Calculated properties

With r2SCAN+rVV10, we obtain for RuO4 adsorbed on the bare (100) facet of Cu (molecular adsorbate, areal density 0.99 nm⁻²) a shortest bond from adsorbate O to surface Cu of 1.92 angstrom and a largest change in Ru-O bond length on adsorption of 0.264 angstrom.